DFT results

Ag2SnCl6 (space group R-3, no. 148)
functional: r2SCAN+SOC
electron effective mass: 0.78 m_e

YIn5Bi2O14 (space group C2/m, no. 12)
functional: PBEsol
electron effective mass: 0.16 m_e

Fr2LiScBr2Cl4 (space group I4/mmm, no. 139)
functional: AM05
remark: doubtful
electron effective mass: 2.78 m_e

RbNaCa2AsSb (space group P4mm)
functional: PBEsol
remark: doubtful
electron effective mass: 0.51 m_e

Al2In2PAsSb2 (space group Fmm2, no. 42)
functional: TASK
electron effective mass: 0.16 m_e

NaLiSe (space group R-3m)
functional: LDA
electron effective mass: 0.24 m_e

Ba3SrTaNbO9 (space group P3m1, no. 156)
functional: BEEF-vdW
electron effective mass: 1.04 m_e

ordered HgAs0.25P1.75 (space group P1, no. 1)
functional: PBEsol
electron effective mass: 0.18 m_e

ordered AlSe0.5S0.5 (space group Cm, no. 8)
functional: LDA
electron effective mass: 0.46 m_e

Ag2GaAlSe4 (space group I-4, no. 82)
functional: MVS
electron effective mass: 0.19 m_e

Li2SrSnTeSe3 (space group Cm)
functional: PBEsol
electron effective mass: 0.41 m_e

FrNaHgS2 (space group I-4m2, no. 119)
functional: TASK
electron effective mass: 0.30 m_e

LiHfIrGe (space group F-43m)
functional: r2SCAN
electron effective mass: 0.43 m_e

ordered InP0.75As0.25 (space group P3m1, no. 156)
functional: PBEsol+D3
electron effective mass: 0.04 m_e

Ti2Rh2SbAs (space group P-4m2)
functional: LDA (VWN)
remark: doubtful
electron effective mass: 0.62 m_e

LiLa2AuO2Te2 (space group P-4m2, no. 115)
functional: r2SCAN+D3(BJ)
electron effective mass: 3.73 m_e